First-principles data

Formula	Case	Functional	Remark	Result
bare W(110) slab	tetrakis(dimethylamido)hafnium adsorbed on a full inhibitor layer of pentanenitrile (bound by BuCN → C5H8N* + ½ H2; 2.7 per nm²), less one molecule per cell,, supercell area of 1.48 nm²	transition-state theory on r2SCAN+rVV10	not checked against measurements; with estimated vibrations	Arrhenius parameter E_a of molecular desorption at 250 °C 0.95 eV; log10 of the frequency factor for molecular desorption in s⁻¹ at 250 °C 19.1; decadic logarithm of the molecular desorption rate constant in s⁻¹ at 150 °C 7.8; decadic logarithm of the molecular desorption rate constant in s⁻¹ at 250 °C 10.0; decadic logarithm of the molecular desorption rate constant in s⁻¹ at 350 °C 11.4
(2×1)-reconstructed Si(100) with each dimer capped by one NH₂ and one H (NH₂ groups all on the same side of the row)	reaction Si-H* + Hf(MeCp)2Me(OMe) → Si-Hf(MeCp)2(OMe)* + CH4 (Hf(MeCp)2Me(OMe) = methoxo(methyl)bis(methylcyclopentadienyl)hafnium), supercell area of 1.18 nm²	rev-vdW-DF2//r2SCAN+rVV10	not checked against measurements	overall energy change of reaction from isolated reactants to isolated products -0.65 eV; overall reaction energy, separated reactants to separated products (annealed surface) -0.85 eV
bare Cu(111) slab	reaction [C4H9S]* + CoCp(CO)2 → C5H5* + [C4H9S]Co(CO)2 (CoCp(CO)2 = dicarbonyl(cyclopentadienyl)cobalt) at a full inhibitor layer of butanethiol (bound by BuSH → C4H9S* + ½ H2; 6.1 per nm²), A = 1.48 nm², P = 10 Pa	transition-state theory on optB88-vdW//r2SCAN+rVV10	not checked against measurements; an inhibitor lifts off the surface, over an unknown barrier; from a constrained structure, not a true saddle; its electronic state is in doubt; the final products' energy is unknown; with estimated vibrations	log10(net TOF / s⁻¹) at 150 °C, without competing reactions -37.7; log10(net TOF / s⁻¹) at 250 °C, without competing reactions -30.7; log10(net TOF / s⁻¹) at 350 °C, without competing reactions -25.8
amorphous WO3 with 4.1 OH per nm² (a model of tungsten's native oxide), carrying the product of O-H* + MoO2Br2 → O-MoO2Br* + HBr	H2 adsorbed, 1.46 nm² cell, gas at 10 Pa	transition-state theory on r2SCAN+rVV10	not checked against measurements; one patch of a glass that a learned potential made	log10 of the fractional coverage of physisorbed or chemisorbed intact molecules in equilibrium with the gas at 250 °C, not counting reactions -7.3
W-terminated WC(0001), bare	tetrakis(dimethylamido)hafnium adsorbed on a full inhibitor layer of aniline (bound by aniline → C6H6N* + ½ H2; 3.4 per nm²), A = 0.88 nm², P = 10 Pa	transition-state theory on optB88-vdW//r2SCAN+rVV10	not checked against measurements; crowded by its periodic images; the layer has a lower form; with estimated vibrations	log10 of the fractional coverage of physisorbed or chemisorbed intact molecules in equilibrium with the gas at 250 °C, not counting reactions -4.3
amorphous Si3N4 with 4.3 NH2 and 4.3 NH per nm²	reaction [C6H5O]* + MoCl5 → Cl* + [C6H5O]MoCl4 at a full inhibitor layer of phenol (bound by phenol → C6H5O* + H*; 1.7 per nm²), 1.16 nm² cell	rev-vdW-DF2//r2SCAN+rVV10	not checked against measurements; its edge-sharing tetrahedra may be unusually reactive; one patch of a glass that a learned potential made; the slab has a lower form	energy of the adsorbed products relative to the separated reactants -0.92 eV; overall energy change of reaction from isolated reactants to isolated products 0.08 eV
amorphous Ta₂O₅ surface with an OH density of 4.7 nm⁻²	reaction O-H* + Ru(EtCp)(dmpd) → O-Ru(EtCp)* + Hdmpd (Ru(EtCp)(dmpd) = (2,4-dimethylpentadienyl)(ethylcyclopentadienyl)ruthenium), A = 1.27 nm², P = 10 Pa	transition-state theory on r2SCAN+rVV10	not checked against measurements; one patch of a glass that a learned potential made; the slab has a lower form	log10 of the prefactor of desorption of the gaseous product in s⁻¹ at 250 °C 20.1; 250 °C desorption rate constant of the gaseous product, as log10(k/s⁻¹) 2.1
amorphous SiO₂ surface with an OH density of 4.1 nm⁻²	HfCl4 adsorbed on a full inhibitor layer of benzoic acid (bound by PhCOOH + OH* → C7H5O2* + H2O; 3.4 per nm²), A = 1.45 nm², P = 10 Pa	transition-state theory on HSE06-D3(BJ)//r2SCAN+rVV10	not checked against measurements; one patch of a glass that a learned potential made; the slab has a lower form; with estimated vibrations	log10 of the fractional coverage of physisorbed or chemisorbed intact molecules in equilibrium with the gas at 250 °C, not counting reactions -3.6
hydroxylated (0001) face of hexagonal wurtzite ZnO with OH in bridging positions at 5.6 groups per nm²	reaction MoCl5 → MoCl4* + Cl* at a full inhibitor layer of (dimethylamino)trimethylsilane (bound by SiMe3(NMe2) + H* → SiC3H9* + C2H7N; 2.8 per nm²), A = 1.44 nm², P = 10 Pa	transition-state theory on optB88-vdW//r2SCAN+rVV10	not checked against measurements; from a constrained structure, not a true saddle; in the adsorbed product the ligand only bridges to the surface; the polar slab has an unscreened field; the product can fall back, so it assumes a further step that takes 1 s; the top may be a constrained point on the way into the layer; with estimated vibrations	log10(net TOF / s⁻¹) at 250 °C, without competing reactions -13.3; log10(net TOF / s⁻¹) at 400 °C, without competing reactions -13.6; log10(net TOF / s⁻¹) at 550 °C, without competing reactions -13.8
bare Pt(111)	reaction [C2H3O2]* + Hf(NMe2)4 → NMe2* + [C2H3O2]Hf(NMe2)3* (Hf(NMe2)4 = tetrakis(dimethylamido)hafnium) at a full inhibitor layer of acetic acid (bound by AcOH → C2H3O2* + ½ H2; 7.2 per nm²), less one molecule per cell,, 1.67 nm² cell	rev-vdW-DF2//r2SCAN+rVV10	not checked against measurements; from a constrained structure, not a true saddle	transition-state level, with the zero of energy at the separated reactants 2.62 eV; ΔE‡ (from the adsorbed state) 3.74 eV
Cu2O(100) with 5.6 bridging OH per nm² (a model of copper's native oxide)	bis(ethylcyclopentadienyl)ruthenium adsorbed on a full inhibitor layer of 3-hexyne (bound by hexyne + H* → C6H11*; 2.8 per nm²), less one molecule per cell,, 1.43 nm² cell, gas at 10 Pa	transition-state theory on r2SCAN+rVV10	not checked against measurements; with estimated vibrations	log10 of the fractional coverage of physisorbed or chemisorbed intact molecules in equilibrium with the gas at 250 °C, not counting reactions -4.7
bare Co(0001) slab	reaction [C5H14NSi]* + CoCp(CO)2 → C5H5* + [C5H14NSi]Co(CO)2* (CoCp(CO)2 = dicarbonyl(cyclopentadienyl)cobalt) at a full inhibitor layer of (dimethylamino)trimethylsilane (bound by SiMe3(NMe2) → SiC5H14N* + ½ H2; 2.0 per nm²), A = 1.47 nm², P = 10 Pa	transition-state theory on rev-vdW-DF2//r2SCAN+rVV10	not checked against measurements; from a constrained structure, not a true saddle; with estimated vibrations	log10(net TOF / s⁻¹) at 150 °C, without competing reactions -23.5; log10(net TOF / s⁻¹) at 250 °C, without competing reactions -16.5; log10(net TOF / s⁻¹) at 350 °C, without competing reactions -13.3